DFT results

SCAN run on PbB2Se3S (C2) finished: direction-averaged hole mass mh (harmonic mean) = 0.485 m_0
optB88-vdW run on TiPtZnIn (F-43m), on the lattice of TiNiZnIn (remark: doubtful: the average over energy may be far from the value at the Fermi level itself, and can even change the other way) finished: near-Fermi-level density of states (DOS, window half-width ≈ 0.2 eV) = 0.555 states/eV per atom
r2SCAN meta-GGA run on CrCu3 (Pm-3m) finished: formation enthalpy = 0.14 eV atom⁻¹
HSE06 hybrid DFT run on Ba2AgCu (R3m), -3% biaxial strain in the (11-20) plane, other dimensions held finished: near-Fermi-level density of states (DOS, window half-width ≈ 0.2 eV) = 0.602 states/eV per atom, avg. Fermi velocity vF = 4.266 10⁵ m/s, strain energy Es = 8.451 meV per atom, mean biaxial stress (tension positive) = -1.203 GPa